First-principles data

When ordered Rb0.5K1.5TlI3 [C2] is calculated with HSE06 (remark: doubtful: it includes the strain energy of another functional's geometry), the energy of mixing from K2TlI3 and Rb2TlI3 in the Immm structure is 0.745 meV/atom.